DFT results

Compound	Symmetry	Functional	Result
Bi4V2O11	#8	r²SCAN	hole effective mass along the b axis 1.4 m0; hole effective mass along [10−1] 2.8 m0; hole effective mass along [101] 4.7 m0
YCuIn	#51	r²SCAN	Y 4d partial density of states at the Fermi level per eV per Y atom 0.80; Cu 3d partial density of states at the Fermi level per eV per Cu atom 0.078; In 5s partial density of states at the Fermi level per eV per In atom 0.030; In 5p partial density of states at the Fermi level per eV per In atom 0.35
Ba2AgAu4Ga3	#115	r²SCAN	average volume of barium atoms by Bader partitioning 25.7 Å^3; average volume of silver atoms by Bader partitioning 21.0 Å^3; average volume of gold atoms by Bader partitioning 27.0 Å^3; average volume of gallium atoms by Bader partitioning 17.5 Å^3
vanadium oxydifluoride	#5	HSE06	computed direct gap E_g^dir 2.95 eV
Ba2Mg2P3	#12	r²SCAN+rVV10	dE_g/dP -8.7 meV/GPa; computed derivative of the band gap with respect to ln V 0.45 eV; computed direct band gap deformation potential ∂E_g,dir/∂ln V 0.39 eV; bulk modulus 51.0 GPa
BaSrAg	#61	r²SCAN	average volume of barium atoms by Bader partitioning 41.2 Å^3; average volume of strontium atoms by Bader partitioning 30.1 Å^3; average volume of silver atoms by Bader partitioning 57.2 Å^3
BaCaN	#156	r²SCAN+rVV10	imaginary part of the interband dielectric function at 3 eV 6.8; imaginary part of the interband dielectric function at 5 eV 2.8
Na4ZnO3	#9	HSE06	computed direct gap E_g^dir 2.79 eV; computed band gap including spin-orbit coupling 2.79 eV
Zr2Ru3Al	#123	r²SCAN	reflectivity at 450 nm 50 %; reflectivity at 550 nm 50 %; reflectivity at 633 nm 48 %; reflectivity at 650 nm 48 %
MnGeO4	#65	r²SCAN+U	magnetic moment per atom 0.00 Bohr magnetons per atom
MgRh2Sb	#225	r²SCAN	ε_1 at 633 nm 4.0; Im(ε) at 633 nm 12
CdSbI	#11	r²SCAN+rVV10 shifted to the HSE06 gap	static refractive index n(0) 2.69; high-frequency dielectric constant ε_∞ 7.25; n(589 nm) 3.07; zero-frequency electronic birefringence Δn(0) 0.116; Δn at 589 nm 0.166; direct absorption onset at α = 1 μm⁻¹ 1.40 eV